Computed values

r2SCAN+D3(BJ) predicts that CH4 [C2/c] has a lowest zone-center optical phonon frequency (negative if imaginary) of 50.61 cm^-1.
PBEsol gives CsKNa$_{2}$Te$_{2}$ [P4mm] a lowest zone-center optical phonon frequency (negative if imaginary) of 50.90 cm^-1, a mean high-frequency relative permittivity of 4.432 and a long-wavelength refractive index n$_{∞}$ averaged over polarisation directions of 2.105.